- tetragonal Ni$_3$Co$_3$Fe$_2$ (P$\bar{4}$m2): PET-OMat-S (machine-learned potential) (remark: without LO-TO splitting) top optical phonon 275 cm⁻¹
- tetragonal Ti$_2$ZrPb$_3$O$_9$ (P4mm), +0.75% isotropic strain within the (001) plane: MACE-MPA-0 (machine-learned potential) volume 15 Å³ per atom
- orthorhombic ordered ScTa$_{0.5}$Nb$_{0.5}$O$_4$ (Pnc2): MACE-MPA-0 (machine-learned potential) lowest optical phonon at the zone centre (negative if imaginary) 72.23 cm⁻¹
- cubic Al$_3$Rh (Pm$\bar{3}$m), uniaxially strained by +2% along [111], zero transverse strain: PBEsol (remark: without LO-TO splitting) top optical phonon 366 cm⁻¹